r2SCAN gives a (0 1 0)-oriented surface of shcherbinaite (O5V2) (5.8 Å thin film) a mean nearest-neighbour (NN) spacing of 1.701 angstrom, a height difference between the highest and lowest nuclei in the film of 4.395 angstrom and a minimum interatomic distance of 1.599 angstrom.
r2SCAN predicts that the (100) surface of HfZrN in Cmmm (3.7 Å film) has a WF of 3.74 eV.